{"formula": "titanium aluminum carbide (Ti₃AlC)", "sg": "Pm3̄m, #221", "xc": "r2SCAN", "cell volume per atom [Å³/atom]": 14.5}